Computed values

| Formula | System | Theory | Remark | sum of the two in-plane components of the infrared intensity per cell [km/mol] |
|---|---|---|---|---|
| a-SiO2 (4.1 OH/nm²) | band of the bend of OH bonded to Si (mixed with the Si-O stretch of OH bonded to Si; the lower in wavenumber of 2 such; one mode per cell) at the reacting site before the step O-H* + O-Hf(C5H5)(NMe2)2* → (O)2Hf(C5H5)(NMe2)* + HNMe2 (earlier: HfCp(NMe2)3 binds at O-H and loses NMe2 as HNMe2), A_cell = 1.5 nm² | DFT-PBEsol | not checked against measurements; one small patch, and a learned potential made the glass; rough, from few k-points | 31 |